DFT results

compound & symmetry & system & theory & remark & result \\
\hline
gaseous AlH(NH3) & - & name: amminehydridoaluminium & ωB97M-V without VV10//ωB97X-D3(BJ) & - & dipole moment 4.83 D \\
3C-SiC & F-43m & Be on Si's site, charge -2, no free-carrier scattering, 1e20 defects/cm³ & PBEsol (partly with r2SCAN force constants) + T-matrix and Boltzmann transport & the same calculation in r2SCAN missed its lab check on dopants that give free carriers; the defect's scattering is probably a little low; the change in the bonds probably reaches beyond the atoms calculated & mean phonon-defect scattering rate (2 THz) 0.055 ns⁻¹; mean phonon-defect scattering rate (3 THz) 0.26 ns⁻¹; mean phonon-defect scattering rate (4 THz) 0.74 ns⁻¹; mean phonon-defect scattering rate (6 THz) 4.0 ns⁻¹; mean phonon-defect scattering rate (8 THz) 25 ns⁻¹; mean phonon-defect scattering rate (12 THz) 85 ns⁻¹ \\
gaseous Mo2F8O2 in the saturated vapor over solid MoOF4 & - & structural motif: chains, space group: P21/c, formula units per primitive cell: 8 & PBE0-D4//rev-vdW-DF2 & the same calculation in rev-vdW-DF2 missed its lab check on differences between like compounds; melting and decomposition are ignored & mole fraction (at the temperature where the vapor pressure is 1 Torr) 0.0011 \\
amorphous Ga2O3 & - & O atom (bonded to 3 Ga; 3.06 Å from the defect) (the lower in coupling of 2 such) at an O vacancy (charge 0; the missing O was bonded to 3 Ga; nearest metals Ga at 1.6 Å, Ga at 1.6 Å, Ga at 1.9 Å, Ga at 3.4 Å and Ga at 3.5 Å) & DFT (r2SCAN) & such values missed their lab check; a learned potential made the glass & quadrupole coupling C_Q of ¹⁷O 4.40 MHz; field-gradient asymmetry η 0.51 \\
hydroxylated monoclinic HfO2(-111), with 2.3 terminal OH and 2.3 bridging OH per nm² & - & C atom (bonded to 2 H and 2 C) of intact adsorbed (2,4-dimethylpentadienyl)(ethylcyclopentadienyl)ruthenium, coverage 0.76 per nm² & r2SCAN on r2SCAN+rVV10 geometries & - & Bader charge of C (ground state) 0.03 e; Bader charge of C (with the core hole, counting its charge) -1.07 e; adsorbate's gain of Bader electrons with the core hole (which overstates the charge transfer) 0.08 \\
Pd$_2$Si (palladium silicide) & P$\bar{6}$2m, #189 & free-standing wire, 0.96 nm across and running along [0001],, Pd$_{12}$Si$_6$ per period, 18 atoms in total & DFT (r2SCAN) & not checked against measurements & excess energy over the bulk crystal (0 K) 0.664 eV/atom; excess energy per nominal surface area (0 K) 1.81 J/m² \\
CdTe (cadmium telluride) & F$\bar{4}$3m, #216 & full 60° dislocation, Burgers vector 1/2⟨110⟩, line along ⟨110⟩, glide plane (111), core structure: glide set, with a 5/7 ring and a single period, dipole array with cores 22 Å apart & DFT (r2SCAN) & not checked against measurements & shortest Cd-Te bond (at the Cd core) 2.78 Å; longest Cd-Te bond (at the Cd core) 3.03 Å; Cd-Cd bond length (at the Cd core) 2.65 Å \\
Si(CF$_3$)$_2$ + CF$_3$ dissociation channel of the isolated Si(CF$_3$)$_3$ molecule & - & - & r2SCAN-D4//ωB97X-D3(BJ) & not checked against measurements & bond dissociation energy at 0 K 2.46 eV \\